Compound, Space group, Case, Theory, Remark, Result
hexagonal NiPdGe, #189, -, MACE-MPA-0 (machine-learned potential), -, cell volume per atom 14 A^3/atom
monoclinic In₂SrI₄, #12, "(100) face, 6.1 Å film", r²SCAN+SOC, -, theoretical min. direct gap 2.931 eV
orthorhombic NiErC₂, #38, -, optB86b-vdW+U, -, total magnetic moment per atom 0.8 μB/atom
Al5P2As2Sb, Cm, -, optB86b-vdW, doubtful: it includes the strain energy of another functional's geometry, formation energy from the elements -0.5 eV atom⁻¹
monoclinic Mg₂SiGeO₆, #12, -, HSE06, -, theoretical band gap 5.7 eV
tetragonal TiHf₄CN₄, #87, "neutral missing Hf atom, 30-atom cell", r2SCAN, -, electronic density of states near the Fermi level (within about 0.4 eV) 0.241 states/eV per atom
Fe2Ir3Zn, P4/mmm, -, OFR2, -, electronic density of states near the Fermi level (within about 0.2 eV) 0.873 states/eV per atom; spin polarisation in the vicinity of the Fermi level 7.57 %; largest atomic spin magnetic moment 2.009 μ_B
tetragonal NiMo₄Ta₅, #123, -, PBEsol, without LO-TO splitting, highest-frequency Γ mode without LO–TO splitting 244 cm⁻¹
tetragonal SnSc₂Mg, #123, "neutral Mg antisite on the Sn site, 32-atom cell, from the pure elements", r2SCAN, -, E_f 1.8 eV
Y8GaGe3Te4, R-3m, "neutral Ge-on-Te antisite (site 2 of 2), 32-atom cell", r²SCAN+SOC, -, electronic density of states near the Fermi level (within about 0.4 eV) 0.478 states/eV per atom
Hf6Si2P, P-62m, "(10-10) surface, 6.2 Å film", HSE06, -, theoretical band gap 0.0 eV
Mn3Ga2Al, Cmmm, "neutral Mn vacancy (next to 4 Al, 4 Ga and 4 Mn), 36-atom cell", r2SCAN, -, electronic density of states near the Fermi level (within about 0.4 eV) 0.475 states/eV per atom; spin polarisation in the vicinity of the Fermi level -24.02 %; total spin moment m_s of the cell 48.64 μ_B; largest atomic spin magnetic moment 3.437 μ_B